Calculated properties

| crystal | symmetry | system | functional | near-Fermi-level density of states (DOS, window half-width ≈ 0.4 eV) [states/eV per atom] |
|---|---|---|---|---|
| orthorhombic PtRhO₄ | Cmmm, No. 65 | substitutional In on the Rh site, 1 of 4 replaced | DFT-PBEsol | 0.504 |
| beta-WB | Cmcm, No. 63 | neutral B vacancy, calculated in a cell of 28 atoms | DFT-PBEsol | 0.376 |